DFT results

* (11-20) CsPo surface in P63/mmc, No. 194, thickness t = 9.3 Å: r2SCAN meta-GGA E_surf 0.24 J/m^2
* (001) CuZr8 surface in I4/mmm, No. 139, thickness t = 8.4 Å: r2SCAN+D3(BJ) E_vac − E_F 3.58 eV